Computed values

CuHf3Na5O18Te3 in P-1, #2 by r²SCAN → shear modulus 32 GPa, Young's modulus 85 GPa